Ag2HgGeSSe3 (Cm), (010) surface, 12.4 Å film; HISS; computed minimum direct energy gap: 1.899 eV
orthorhombic ordered Hg0.5Zn0.5S0.5Se0.5 (P2221); r2SCAN; computed minimum direct energy gap: 0.589 eV